{"compound": "ScB₂N₃", "space_group": "P6₃/m", "method": "rVV10", "average electron effective mass [m_e]": 0.47}
{"compound": "K₃Ag₂AuAs₂ (potassium silver gold arsenide)", "space_group": "C2/m", "system": "ε_biax = +2.4% in the (001) plane, all other strains zero", "method": "DFT (PBEsol)", "remark": "doubtful", "average electron effective mass [m_e]": 0.29}
{"compound": "Hf₂MoSnTe₆S₂", "space_group": "P2/m", "method": "r2SCAN+rVV10", "electronic DOS in a window of about ±0.4 eV centered on the Fermi energy [states/eV per atom]": 0.344, "spin polarization near the Fermi level [%]": 24.03, "largest local magnetic moment (spin contribution) [μB]": 2.091}
{"compound": "Bi₂S₂Te", "space_group": "I4/mmm", "method": "SCAN+rVV10", "reflectance at 589 nm [%]": 57.29, "589 nm refractive index": 4.992, "589 nm extinction coefficient": 3.293, "193 nm refractive index": 1.166, "193 nm extinction coefficient": 1.752}
{"compound": "K₂Al₂IBr₅", "space_group": "P1", "system": "fixed K₂In₂IBr₅ cell", "method": "DFT (PBEsol)", "mean distance to the closest neighbouring atom [angstrom]": 2.756, "mean Al-site bond distance (CN = 6) [angstrom]": 2.907}
{"compound": "C₆H₈P₂O₄S", "space_group": "P2₁/m", "method": "TASK", "remark": "doubtful", "average electron effective mass [m_e]": 6.50}
{"compound": "SnPt₄S₄Se₆", "space_group": "P3m1", "method": "DFT-LDA", "electronic DOS in a window of about ±0.4 eV centered on the Fermi energy [states/eV per atom]": 0.158}
{"compound": "MnGaGe (manganese gallium germanide)", "space_group": "P4/nmm", "expt.": "saturation moment per atom = 0.553 μB (Cu2Sb type)", "method": "DFT (PBEsol)", "magnetic moment per atom [μB/atom]": 0.56}